* (010) CdSSeZn surface [Pm, no. 6], 14.1 Å slab: Stillinger-Weber (force field) E_surf 0.9 J m-2
* (11-20) Al₄As₄InSb surface [R3m, no. 160], 8.3 Å slab: HSE06 E_surf 0.6 J m-2
* (110) L21 GaNi₂Zr surface, 10.7 Å slab: r2SCAN+SOC E_surf 1.7 J m-2
* (10-10) Ge₂Ru₃Sc₃Si surface [P-62m, no. 189], 12.0 Å slab: r2SCAN E_surf 2.1 J m-2
* (110) intermetallic ZrPdIn₂ surface [P4/mmm, no. 123], 6.8 Å slab: HISS (remark: doubtful: it includes the strain energy of another functional's geometry) E_surf 1.4 J m-2
* AuSnSb2 [Cmmm], (100) surface, 5.9 Å film: WC (remark: doubtful: it includes the strain energy of another functional's geometry) E_surf 0.4 J m-2
* yttrium(III) telluride (Y₂Te₃) [Fddd, no. 70], (001) face, 12.9 Å slab: HSE06 E_surf 0.4 J m-2
* barium iridium aluminum oxide (BaIrAlO₆) [P312, no. 149], (11-20) face, 10.1 Å slab: PBEsol E_surf 0.7 J m-2
* SrSbAsO6 [P312], (11-20) surface, 5.1 Å film: SCAN+rVV10 (remark: doubtful: it includes the strain energy of another functional's geometry) E_surf 1.1 J m-2
* (100) intermetallic ZrNi₂Al₅ surface [I4/mmm, no. 139], 4.0 Å slab: PET-MAD-S 1.6 (machine-learned potential) E_surf 1.9 J m-2
* barium platinum phosphide (Ba₄PtP) [C2/c, no. 15], (001) face, 6.3 Å slab: HSE06 (remark: doubtful: it includes the strain energy of another functional's geometry) E_surf 0.3 J m-2
* (110) intermetallic LaScGa₂ surface [Fm-3m, no. 225], 7.5 Å slab: HISS (remark: doubtful: it includes the strain energy of another functional's geometry) E_surf 1.1 J m-2
* (110) intermetallic Sc₄Zr surface [I4/m, no. 87], 10.1 Å slab: HSE06 (remark: doubtful: it includes the strain energy of another functional's geometry) E_surf 1.3 J m-2
* (100) CS₅Y₅ surface [C2/m, no. 12], 5.7 Å slab: PBEsol E_surf 1.5 J m-2
* (010) GeMoSi₃W surface [Cmcm, no. 63], 11.9 Å slab: GAM (remark: doubtful: it includes the strain energy of another functional's geometry) E_surf 3.0 J m-2
* (110) intermetallic Ag₅Cu surface [P4/mmm, no. 123], 4.0 Å slab: HISS (remark: doubtful: it includes the strain energy of another functional's geometry) E_surf 0.9 J m-2
* (110) intermetallic La₂Ni surface [C2/m, no. 12], 3.5 Å slab: r2SCAN E_surf 0.9 J m-2
* tantalum tungsten carbide (Ta₂WC₃) [I4/mmm, no. 139], (001) face, 13.2 Å slab: r2SCAN+rVV10 E_surf 1.7 J m-2
* (100) intermetallic Ni₃Cu₂Ga surface [Cmmm, no. 65], 7.3 Å slab: HSE06 (remark: doubtful: it includes the strain energy of another functional's geometry) E_surf 1.8 J m-2
* hafnium tantalum tungsten carbide (HfTa₃WC₅) [I4mm, no. 107], (110) face, 6.7 Å slab: rev-vdW-DF2 (remark: doubtful: it includes the strain energy of another functional's geometry) E_surf 1.9 J m-2
* (0001) intermetallic Ru₄Rh₃ surface [P6₃/m, no. 176], 8.5 Å slab: LDA (remark: doubtful: it includes the strain energy of another functional's geometry) E_surf 3.1 J m-2
* FeNi6 [I4/mmm], (100) surface, 3.7 Å film: MACE-MPA-0 (machine-learned potential) E_surf 2.4 J m-2
* Al12Si [Im-3], (001) surface, 3.8 Å film: HSE06 (remark: doubtful: it includes the strain energy of another functional's geometry) E_surf 0.9 J m-2
* (101) OPrSbZn surface [P4/nmm, no. 129], 7.5 Å slab: PBEsol E_surf 0.7 J m-2